DFT results

* CoSi (space group P213), free-standing 1.75 nm thick (100) film, 32 atomic layers, both faces Co/Si-terminated and cut 0.87 Å above the next Co/Si layer, with 5.2 N atoms/nm² adsorbed in an ordered layer on the top face: PBEsol on rescaled r2SCAN geometries (remark: functionals differ widely on its moments) maximum atomic magnetic moment 0.26 Bohr magnetons, lowest site magnetic moment (largest moment taken as positive) -0.04 Bohr magnetons, net total of the atom-resolved magnetic moments (33-atom cell) 0.26 Bohr magnetons